Q: What does r²SCAN+rVV10 give for Ba5P4 (Pnma)?
A: The number of 5p electrons per barium atom in filled states is 6.0, the occupied Ba 5p band center relative to the valence band maximum is -13.23 eV, the number of 3p electrons per phosphorus atom in filled states is 4.7 and the occupied P 3p band center relative to the valence band maximum is -1.39 eV.

Q: What does r2SCAN give for CaCu3Al2 (Cmcm)?
A: The number of 3d electrons per copper atom in filled states is 9.8, the centroid of the occupied Cu 3d PDOS (EF = 0) is -3.40 eV, the number of 3p electrons per aluminum atom in filled states is 2.9 and the centroid of the occupied Al 3p PDOS (EF = 0) is -3.21 eV.